Simulation summary

Task: estimate the HSE06 hybrid DFT result for Tc on Ga's site in monoclinic Ga2O3 (charge +2, spin 1, on the Ga site with 6 O at a mean 2.00 Å, about C1 symmetry, nucleus: Ga with 4 O at 1.81 to 1.93 Å, 3.4 Å from the atom with the most spin).
Answer: e²qQ/h for ⁶⁹Ga 36.5 MHz, quadrupole asymmetry parameter 0.14, Voronoi atomic spin population ρ 0.007 electrons, s-orbital spin population in the atom's PAW sphere 0.003 electrons, p contribution to the site's PAW-sphere spin magnetisation 0.006 electrons and d-projected spin magnetization within the atom's PAW sphere 0.001 electrons

Q: What does RPBE-D3//r²SCAN+rVV10 give for Mo(CO)₆ on the hydroxylated (001) facet of monoclinic-phase HfO₂ bearing 7.6 bridging OH nm⁻² (associative (non-dissociative) adsorption at 0.95 nm⁻²) (remark: not checked against measurements)?
A: The ΔE_ads (negative means binding) is -0.63 eV.

Task: estimate the result of a mean-field microkinetic model on optB88-vdW//rev-vdW-DF2 (worse than guessing on published processes) for thermal ALD of NbSi2 on Si-terminated NbSi2(10-12) from NbH3Cp2, then Si2H6 (doses: 10 Pa for 2 s then 100 Pa for 10 s, with 5 s purges) (remark: this model missed its lab check; the model has no sink for the precursor's carbon, so any that stays limits growth; saturation is unsure, as dense layers rebuild the surface; no growth of NbSi2; that may be false, as this functional puts deposition too far uphill).
Answer: net growth per cycle (GPC) of Nb at 100 °C 0.00 atoms/nm² and net growth per cycle (GPC) of Si at 100 °C 0.00 atoms/nm²

Q: What does BEEF-vdW on rev-vdW-DF2 geometries give for an ordered monolayer of the thiol C18H38S (R-SH → RS* + ½ H2, R = octadecyl) on clean β-Mo₂N (001) surface (3.69 molecules per square nanometre, with 2 in the computational cell) (remark: not checked against measurements; r2SCAN+rVV10's magnetism here may be an artefact; the uncoated surface has a lower, rebuilt form)?
A: The reaction energy per molecule relative to the uncoated surface and gas-phase molecules (negative = favorable) is -2.83 eV.